{"formula": "Pb₃CdRu₄O₁₄", "sg": "#5", "xc": "DFT (r2SCAN)", "bulk modulus [GPa]": 137}
{"formula": "CuGa3O5", "sg": "P-6m2", "xc": "r2SCAN+U+rVV10", "bulk modulus [GPa]": 200}
{"formula": "AgFeO3", "sg": "Pnma", "xc": "r2SCAN+U", "magnetization M [μ_B/atom]": 0.00}
{"formula": "(011̄8) Ti₄Fe₃Co surface", "sg": "#166", "xc": "DFT (r2SCAN)", "work function φ [eV]": 4.54}
{"formula": "(110) ordered AlSb₀.₅As₀.₅ surface", "sg": "#31", "xc": "DFT (r2SCAN)", "E_surf [J/m2]": 0.59}
{"formula": "SrMg₂As₂", "sg": "#164", "xc": "hybrid DFT (HSE06)", "theoretical direct band gap [eV]": 2.38, "theoretical Eg (with SOC) [eV]": 1.85}
{"formula": "HfB2O5", "sg": "P21/c", "case": "ion: Cu, by: interstitial, directions: 1", "xc": "a search for hops corrected in HSE06 (with a learned potential, which alone relaxed some or all structures)", "lowest barrier to long-range interstitial Cu migration with the HSE06 hybrid functional [eV]": 4.24}
{"formula": "(001) Ba₆Cu₄Sc₃InO₁₀Se₄ surface", "sg": "#38", "xc": "DFT (r2SCAN)", "remark": "may be polar", "E_surf [J/m2]": 0.81}
{"formula": "BaZnAsF", "sg": "#129", "xc": "DFT (r2SCAN)", "volume per atom [Å³/atom]": 21.4}
{"formula": "Sr₇Sn₂₃Sb₂O₃₂", "sg": "#1", "xc": "hybrid DFT (HSE06)", "theoretical bandgap energy [eV]": 1.18}
{"formula": "Sc3RuBr4", "sg": "I41/a", "case": "(100) surface", "xc": "r2SCAN+rVV10", "work function φ [eV]": 4.88}
{"formula": "LaAlI6", "sg": "P-1", "xc": "hybrid DFT (HSE06)", "theoretical direct band gap [eV]": 3.86}
{"formula": "CaSbBO₅", "sg": "#15", "xc": "DFT (r2SCAN)", "volume per atom [Å³/atom]": 10.8}
{"formula": "RbHfAsS", "sg": "#160", "xc": "DFT (r2SCAN)", "theoretical direct band gap [eV]": 1.57}
{"formula": "terbium(III) selenide", "sg": "#70", "xc": "r2SCAN+rVV10", "volume per atom [Å³/atom]": 28.8}
{"formula": "Ba₂₄In₁₆P₃₁Cl", "sg": "#1", "xc": "DFT (r2SCAN)", "ΔHf [eV atom⁻¹]": -1.04}
{"formula": "BaMg₄Ga", "sg": "#51", "xc": "DFT (r2SCAN)", "shear modulus [GPa]": 20, "modulus of elasticity in tension [GPa]": 49}
{"formula": "ZrMnSi", "sg": "#62", "xc": "DFT (r2SCAN)", "stabilisation energy of non-collinear magnetic order with respect to the lowest-energy collinear order [meV per magnetic atom]": 0.0, "stabilisation energy of non-collinear magnetic order at fixed crystal structure [meV per magnetic atom]": 0.0, "E(lowest coplanar or collinear) − E(noncoplanar) [meV per magnetic atom]": 0.0, "energy gain ΔE of the lowest spin order identified, collinear or noncollinear, vs. the candidate's own order [meV per magnetic atom]": 0.0, "net magnetization per magnetic atom after relaxation of the spin directions [μ_B]": 0.00, "magnetization allowing for noncollinear spins [T]": 0.00}
{"formula": "NdThGeTaO8", "sg": "I-4", "xc": "hybrid DFT (HSE06)", "remark": "4f levels left out", "theoretical direct band gap [eV]": 6.06}
{"formula": "Y₇Ga₁₆Bi", "sg": "#191", "case": "dilute Bi solute", "xc": "DFT (r2SCAN)", "solute-vacancy binding energy [eV]": 1.53}
{"formula": "GaAl₂Sb₃", "sg": "#44", "case": "hydrogen in an interstitial position", "xc": "r2SCAN+rVV10, against HSE06's band edges", "donor energy level below the bottom of the conduction band [eV]": 1.00, "energy of the defect's acceptor level (E_VBM = 0) [eV]": 0.45, "deepest defect energy level (above the VBM or below the CBM, whichever is closer) [eV]": 0.45, "H⁺ interstitial formation energy at the valence band edge [eV]": 1.42}
{"formula": "RuPdCu", "sg": "#166", "xc": "DFT (r2SCAN)", "density ρ [g/cm^3]": 11.14, "energy above the convex hull of competing phases [meV atom⁻¹]": 114, "E_coh per atom [eV atom⁻¹]": 4.73, "Fermi-level density of states [per eV per atom]": 0.62}
{"formula": "(112̄1) Ni₆BP₂ surface", "sg": "#174", "xc": "DFT (r2SCAN)", "*H₂O adsorption energy ΔE from r2SCAN [eV]": -0.59}
{"formula": "RhZr₄Te₈", "sg": "#164", "xc": "DFT (r2SCAN)", "density ρ [g/cm^3]": 6.79, "energy above the convex hull of competing phases [meV atom⁻¹]": 44, "E_coh per atom [eV atom⁻¹]": 4.53, "Fermi-level density of states [per eV per atom]": 0.47}
{"formula": "C₄H₂B₃N₃", "sg": "#160", "xc": "hybrid DFT (HSE06)", "theoretical direct band gap [eV]": 4.43}
{"formula": "Sr₁₅Be(O₂)₁₆", "sg": "#8", "xc": "r2SCAN0", "theoretical bandgap energy [eV]": 5.99}
{"formula": "RbScTe₂O₈", "sg": "#13", "xc": "r2SCAN+rVV10", "magnetization M [μ_B/atom]": 0.00}
{"formula": "Cd14SnSe16", "sg": "Cm", "xc": "DFT (r2SCAN)", "ΔHf [eV atom⁻¹]": -0.70}
{"formula": "Cs₂SiSe₃", "sg": "#12", "xc": "r2SCAN+rVV10", "volume per atom [Å³/atom]": 36.2}
{"formula": "MgGa₃GeN₅", "sg": "#36", "xc": "DD-RSH-CAM with spin-orbit coupling", "theoretical bandgap difference (lowest direct − fundamental, DD-RSH-CAM) [eV]": 0.00}
{"formula": "PbPt₄Te₃", "sg": "#6", "xc": "r2SCAN-L", "volume per atom [Å³/atom]": 24.3}
{"formula": "(100) TlHf₂S₄ surface", "sg": "#62", "xc": "DFT (r2SCAN)", "work function φ [eV]": 3.53}